Relaxed structures from a DFT study of the etch step (*N)2SiF2 + H2O(g) + H2O(g) → (*N)SiF2(OH) + *NH + H2O(g) (H2O breaking the Si-N back bond, with a second H2O as the proton's relay; once the site has reacted with 1 HF; the site also has a dative bond to *NH2) on β-Si3N4(0001) with 6.0 NH2 and 6.0 NH per nm²

They can include metastable forms, forms that only their symmetry keeps from distorting, and reference structures, such as a clean host or a free molecule. Many lattices were held, and may come from another functional. Learned potentials proposed many of the starting structures, and made any amorphous part.

A slab (2 F, 46 H, 68 N, 1 O and 45 Si atoms), relaxed in r2SCAN+rVV10 with the first 60 atoms held:
162
Lattice="13.1581 0 0 -6.5791 11.3953 0 0 0 27.5" pbc="T T F"
H 10.907 0.976 6
H 6.859 1.361 6
H 1.971 1.461 6
H 4.328 4.775 6
H 0.28 5.159 6
H 8.55 5.26 6
H -2.251 8.573 6
H 6.859 8.958 6
H 1.971 9.058 6
H 4.546 1.866 6.36
H -0.657 2.727 6.36
H 9.269 3.005 6.359
H -2.033 5.664 6.36
H 5.922 6.525 6.36
H 2.689 6.803 6.359
H 4.546 9.463 6.36
H -0.657 10.323 6.36
H -3.89 10.602 6.359
N 8.772 0 7.197
Si 10.487 0.212 7.197
Si 7.731 1.379 7.197
Si 1.52 2.207 7.197
N -0.203 2.392 7.197
N 4.609 2.426 7.197
N 8.752 2.779 7.197
N 2.193 3.798 7.197
Si 3.908 4.011 7.197
Si 1.152 5.177 7.197
Si 8.099 6.006 7.197
N -1.97 6.225 7.197
N 6.376 6.191 7.197
N 2.173 6.577 7.197
N -4.386 7.597 7.197
Si -2.672 7.809 7.197
Si 7.731 8.975 7.197
Si 1.52 9.804 7.197
N -0.203 9.989 7.197
N 4.609 10.023 7.197
N -4.406 10.375 7.197
N 4.386 0 8.649
N 10.985 1.02 8.649
N 1.97 1.372 8.649
N 6.783 1.406 8.649
Si 5.059 1.591 8.649
Si -1.152 2.42 8.649
Si 9.251 3.586 8.649
N -2.193 3.799 8.649
N 4.406 4.818 8.649
N 0.203 5.205 8.649
N 8.549 5.171 8.649
Si -1.52 5.389 8.649
Si 5.427 6.218 8.649
Si 2.672 7.384 8.649
N 4.386 7.597 8.649
N -2.173 8.617 8.649
N 1.97 8.969 8.649
N 6.782 9.003 8.649
Si 5.059 9.188 8.649
Si -1.152 10.017 8.649
Si -3.908 11.183 8.649
N 8.768 0.001 10.128
Si 10.488 0.2 10.098
Si 7.738 1.395 10.102
Si 1.498 2.213 10.091
N -0.226 2.402 10.093
N 4.631 2.422 10.091
N 8.761 2.797 10.099
Si 3.916 3.999 10.114
Si 1.158 5.187 10.122
Si 8.083 6.003 10.1
N -1.936 6.217 10.101
N 6.357 6.183 10.092
N 2.179 6.59 10.092
N 8.773 7.59 10.131
Si -2.661 7.795 10.101
Si 7.742 8.982 10.1
Si 1.509 9.804 10.1
N -0.214 9.985 10.091
N 4.617 10.014 10.091
N -4.377 10.365 10.088
N 2.195 3.798 10.172
N 1.987 1.323 11.449
Si -1.177 2.41 11.546
Si 2.678 7.4 11.546
N -2.174 8.615 11.549
Si -3.879 11.181 11.534
N 10.978 1.001 11.553
N 6.795 1.429 11.556
Si 5.076 1.592 11.55
Si 9.248 3.612 11.56
N 4.399 4.804 11.581
N 0.242 5.194 11.603
N 8.538 5.185 11.556
Si -1.485 5.386 11.567
Si 5.415 6.216 11.553
N 4.395 7.61 11.633
N 1.956 8.97 11.553
N 6.805 9.053 11.559
Si 5.081 9.196 11.552
Si -1.145 10.002 11.554
N -2.188 3.807 11.651
N -2.168 11.39 11.654
H 2.142 1.953 12.231
N 4.52 2.455 12.918
N 8.752 2.731 12.94
N -2.048 6.267 12.915
N 6.448 6.276 12.903
N 2.23 6.489 12.911
N -0.149 10.004 12.94
N 4.57 10.062 12.935
Si 10.465 0.229 13.022
Si 7.72 1.369 13.019
N -0.208 2.389 12.953
Si 8.133 6.05 13.004
Si -2.679 7.844 13.013
Si 7.719 9.006 13.032
Si 1.544 9.799 13.018
N -4.407 10.402 12.988
Si 3.951 4.062 13.088
Si 1.147 5.178 13.106
N 8.762 0 13.175
H 0.15 1.475 13.202
N -4.382 7.649 13.175
H 4.19 1.798 13.621
H 9.499 2.699 13.634
N 2.244 3.874 13.556
H -2.434 5.637 13.62
H 2.976 6.492 13.607
H 6.093 6.931 13.599
H 4.167 9.425 13.625
H -3.602 10.235 13.605
H -0.489 10.691 13.613
H -0.659 2.838 13.74
H 2.02 0.517 13.99
N 6.712 1.3 14.419
N 4.558 4.95 14.426
N 8.674 5.216 14.415
N 0.091 5.333 14.435
H -0.594 6.073 14.418
N -2.239 8.749 14.412
N 6.721 8.922 14.435
N 2.113 8.958 14.413
N 10.845 1.089 14.478
H 8.364 4.261 14.54
H 5.547 5.149 14.462
H 1.797 8.007 14.548
O 2.332 1.216 14.615
H 6.07 2.063 14.589
H -1.265 8.968 14.566
H 6.049 9.664 14.578
H 11.789 1.24 14.8
Si 1.974 2.766 14.825
H 10.261 0.81 15.255
H 7.18 1.025 15.272
H 4.184 4.685 15.326
H 8.61 5.741 15.277
H -2.71 8.489 15.268
H 7.228 8.725 15.288
H 2.068 9.484 15.276
H 0.367 5.066 15.365
F 0.557 2.862 15.552
F 2.956 3.155 16.033

A slab (2 F, 46 H, 68 N, 1 O and 45 Si atoms), relaxed in r2SCAN+rVV10 with the first 60 atoms held:
162
Lattice="13.1581 0 0 -6.5791 11.3953 0 0 0 27.5" pbc="T T F"
H 10.907 0.976 6
H 6.859 1.361 6
H 1.971 1.461 6
H 4.328 4.775 6
H 0.28 5.159 6
H 8.55 5.26 6
H -2.251 8.573 6
H 6.859 8.958 6
H 1.971 9.058 6
H 4.546 1.866 6.36
H -0.657 2.727 6.36
H 9.269 3.005 6.359
H -2.033 5.664 6.36
H 5.922 6.525 6.36
H 2.689 6.803 6.359
H 4.546 9.463 6.36
H -0.657 10.323 6.36
H -3.89 10.602 6.359
N 8.772 0 7.197
Si 10.487 0.212 7.197
Si 7.731 1.379 7.197
Si 1.52 2.207 7.197
N -0.203 2.392 7.197
N 4.609 2.426 7.197
N 8.752 2.779 7.197
N 2.193 3.798 7.197
Si 3.908 4.011 7.197
Si 1.152 5.177 7.197
Si 8.099 6.006 7.197
N -1.97 6.225 7.197
N 6.376 6.191 7.197
N 2.173 6.577 7.197
N -4.386 7.597 7.197
Si -2.672 7.809 7.197
Si 7.731 8.975 7.197
Si 1.52 9.804 7.197
N -0.203 9.989 7.197
N 4.609 10.023 7.197
N -4.406 10.375 7.197
N 4.386 0 8.649
N 10.985 1.02 8.649
N 1.97 1.372 8.649
N 6.783 1.406 8.649
Si 5.059 1.591 8.649
Si -1.152 2.42 8.649
Si 9.251 3.586 8.649
N -2.193 3.799 8.649
N 4.406 4.818 8.649
N 0.203 5.205 8.649
N 8.549 5.171 8.649
Si -1.52 5.389 8.649
Si 5.427 6.218 8.649
Si 2.672 7.384 8.649
N 4.386 7.597 8.649
N -2.173 8.617 8.649
N 1.97 8.969 8.649
N 6.782 9.003 8.649
Si 5.059 9.188 8.649
Si -1.152 10.017 8.649
Si -3.908 11.183 8.649
N 8.767 0.002 10.127
Si 10.487 0.2 10.098
Si 7.735 1.394 10.102
Si 1.504 2.214 10.092
N -0.221 2.405 10.091
N 4.63 2.422 10.093
N 8.761 2.794 10.095
Si 3.917 4 10.116
Si 1.159 5.192 10.12
Si 8.086 6.003 10.099
N -1.939 6.212 10.1
N 6.36 6.179 10.09
N 2.179 6.594 10.095
N -4.38 7.588 10.13
Si -2.658 7.795 10.104
Si 7.745 8.98 10.098
Si 1.505 9.807 10.098
N -0.217 9.986 10.094
N 4.62 10.015 10.091
N -4.38 10.366 10.087
N 2.195 3.804 10.175
N 2.002 1.332 11.447
Si -1.17 2.406 11.543
Si 5.419 6.217 11.549
Si 2.686 7.416 11.54
Si 5.093 9.196 11.549
Si -3.894 11.174 11.547
N 10.976 1.004 11.55
N 6.79 1.432 11.558
Si 5.067 1.583 11.551
Si 9.25 3.605 11.554
N -2.187 3.8 11.649
N 4.402 4.805 11.584
N 0.239 5.214 11.608
N 8.539 5.177 11.551
Si -1.495 5.382 11.564
N 4.4 7.611 11.627
N -2.157 8.596 11.557
N 1.959 8.979 11.552
N 6.808 9.021 11.551
Si -1.15 9.999 11.561
N -2.175 11.385 11.661
H 2.165 1.94 12.242
N -0.193 2.411 12.942
N 4.506 2.45 12.922
N 8.755 2.729 12.937
N -2.058 6.241 12.931
N 6.448 6.267 12.901
N 2.246 6.524 12.923
N -0.143 10.004 12.941
N 4.581 10.063 12.931
N -4.425 10.351 12.939
Si 10.475 0.227 13.019
Si 7.72 1.369 13.017
Si 8.128 6.03 13.003
Si -2.682 7.841 13.025
Si 7.727 8.981 13.026
Si 1.55 9.809 13.017
H 0.312 1.548 13.113
Si 3.97 4.067 13.096
Si 1.171 5.21 13.082
N 8.768 0.008 13.174
N -4.38 7.616 13.182
H 4.224 1.799 13.648
H 9.505 2.697 13.626
N 2.266 3.933 13.573
H -2.544 5.613 13.577
H 3.028 6.479 13.578
H 6.102 6.934 13.592
H 4.195 9.429 13.631
H -0.497 10.67 13.628
H -3.78 10.447 13.718
H -0.732 2.665 13.76
H -0.692 5.986 14.225
N 6.717 1.312 14.423
N 4.589 4.954 14.431
N 8.672 5.187 14.41
N -2.208 8.707 14.434
N 6.724 8.888 14.43
N 2.132 8.983 14.417
N 10.876 1.085 14.473
F 2.046 1.358 14.517
H 8.361 4.234 14.54
H 5.578 5.155 14.456
N 0.133 5.436 14.475
H 1.864 8.017 14.538
H 6.095 2.09 14.6
H -1.227 8.903 14.574
H 6.09 9.658 14.592
H 11.826 1.138 14.816
Si 1.92 2.905 14.889
H 10.261 0.847 15.241
H 0.638 5.931 15.206
H 7.192 1.035 15.271
H 0.114 3.977 15.329
H 4.241 4.658 15.332
H 8.628 5.716 15.271
H -2.661 8.421 15.291
H 7.231 8.658 15.276
H 2.07 9.502 15.282
O 0.539 3.132 15.675
F 3.12 3.011 15.952
